Computed values

When CrWO3F3 in R3 is calculated with DFT (r2SCAN), the modulus of rigidity is 51.8 GPa and the modulus of elasticity in tension is 100 GPa.

When Ti2Ta3Al2C3 in R-3m is calculated with DFT (r2SCAN), the modulus of rigidity is 132 GPa and the modulus of elasticity in tension is 322 GPa.

We ran r2SCAN+rVV10 on alpha-Sr2VO4 in I4/mmm and found that its modulus of rigidity is 82 GPa and its modulus of elasticity in tension is 208 GPa.

When Sr3Pd4Pt2Zn6 in I4/mmm is calculated with r2SCAN+rVV10, the modulus of rigidity is 27 GPa and the modulus of elasticity in tension is 74 GPa.

We ran r2SCAN+rVV10 on KB3O5 in P1 (no spin) and found that its modulus of rigidity is 29.9 GPa and its modulus of elasticity in tension is 79.6 GPa.

When fresnoite-type Ba2TiGe2O8 in P4bm is calculated with r2SCAN+rVV10, the modulus of rigidity is 19 GPa and the modulus of elasticity in tension is 53 GPa.

When VWP2 in P63/mmc is calculated with DFT (r2SCAN), the modulus of rigidity is 149.6 GPa and the modulus of elasticity in tension is 364 GPa.

When Li2SnSeS2 in Cmc21 is calculated with DFT (r2SCAN), the modulus of rigidity is 14.7 GPa and the modulus of elasticity in tension is 38 GPa.

When BaIr2B2 in Fddd is calculated with DFT (PBE), the modulus of rigidity is 67 GPa and the modulus of elasticity in tension is 176 GPa.

We ran DFT (PBE) on ErPt2Si in Pnma and found that its modulus of rigidity is 57.3 GPa and its modulus of elasticity in tension is 153 GPa.

We ran DFT (r2SCAN) on CrHfS2 in Cmcm and found that its modulus of rigidity is 63 GPa and its modulus of elasticity in tension is 158 GPa.

We ran r2SCAN+U on FeOsO4 in P312 and found that its modulus of rigidity is 120.3 GPa and its modulus of elasticity in tension is 309 GPa.

We ran DFT (r2SCAN) on TlBa2BiO6 in Fm-3m and found that its modulus of rigidity is 56 GPa and its modulus of elasticity in tension is 146 GPa.

When Cs3Rb4K2As3 in P-3m1 is calculated with r2SCAN+rVV10, the modulus of rigidity is 9 GPa and the modulus of elasticity in tension is 23 GPa.

When Pt4Sn6Bi3Sb3 in R3 is calculated with DFT (r2SCAN), the modulus of rigidity is 34 GPa and the modulus of elasticity in tension is 90 GPa.

When Ni2TiSn in Fm-3m is calculated with DFT (r2SCAN), the modulus of rigidity is 46 GPa and the modulus of elasticity in tension is 127 GPa.

When YAl2Si2 in P-3m1 is calculated with DFT (r2SCAN), the modulus of rigidity is 46 GPa and the modulus of elasticity in tension is 117 GPa.

We ran DFT (r2SCAN) on YAl3C3 in P63/mmc and found that its modulus of rigidity is 146 GPa and its modulus of elasticity in tension is 340 GPa.

We ran DFT (r2SCAN) on LaHg2 in P6/mmm and found that its modulus of rigidity is 24 GPa and its modulus of elasticity in tension is 64 GPa.

We ran r2SCAN+rVV10 on Be2(BO3)Br in C2 and found that its modulus of rigidity is 39.7 GPa and its modulus of elasticity in tension is 101 GPa.

We ran DFT (r2SCAN) on ordered Hf0.5Ti1.5B2C in P63/mmc (NM calculation) and found that its modulus of rigidity is 227 GPa and its modulus of elasticity in tension is 523 GPa.

When Os3Ir2Cu3 in P-6m2 is calculated with DFT (r2SCAN), the modulus of rigidity is 140 GPa and the modulus of elasticity in tension is 359 GPa.

We ran r2SCAN+rVV10 on CaHfO2(OH)2 in Pnc2 (NM calculation) and found that its modulus of rigidity is 69 GPa and its modulus of elasticity in tension is 176 GPa.

When Sc2RuB6 in P2/m is calculated with DFT (PBE), the modulus of rigidity is 172 GPa and the modulus of elasticity in tension is 408 GPa.

We ran r2SCAN+rVV10 on BiCuSe2 in P3m1 and found that its modulus of rigidity is 24 GPa and its modulus of elasticity in tension is 64 GPa.

We ran DFT (r2SCAN) on Li2TiTeO6 in R3 and found that its modulus of rigidity is 110 GPa and its modulus of elasticity in tension is 264 GPa.

When TiFeGe in P-62m is calculated with DFT (r2SCAN), the modulus of rigidity is 77 GPa and the modulus of elasticity in tension is 196 GPa.

We ran DFT (PBE) on CsCl-type ScAu and found that its modulus of rigidity is 37 GPa and its modulus of elasticity in tension is 99 GPa.

We ran r2SCAN+rVV10 on KNb3O8 in P21/m and found that its modulus of rigidity is 22.3 GPa and its modulus of elasticity in tension is 60.4 GPa.

We ran DFT (r2SCAN) on Mn3GeC in Pm-3m and found that its modulus of rigidity is 62 GPa and its modulus of elasticity in tension is 154 GPa.

When CdPa2O6 in I41/amd is calculated with DFT (r2SCAN), the modulus of rigidity is 22 GPa and the modulus of elasticity in tension is 62 GPa.

We ran DFT (r2SCAN) on MoRhSi in Pnma (NM calculation) and found that its modulus of rigidity is 96 GPa and its modulus of elasticity in tension is 256 GPa.